Simulation summary

monoclinic HfO2 in P21/c, Ag on Hf's site, net spin 1 μB at charge -2 and 0 μB at charge -3; HISS (remark: the host also self-traps holes; such values missed their lab check); vertical emission energy for recombination of a valence band hole with the defect in charge state -3 2.32 eV; vertical optical transition energy for hole ionization at q = -2 4.93 eV
H-covered Si(001)-2×1 with rebonded SB steps, reaction SiHSiH3(g) + H* → SiH2(SiH3)* (insertion in a surface bond) at a surface Si atom that is rebonded to a step, 4.73 nm² cell; ωB97M-V//r2SCAN+rVV10 with a CCSD(T) cluster correction (remark: not checked against measurements; a structure isn't fully relaxed); ΔE_rxn from the separated reactants to the product -2.90 eV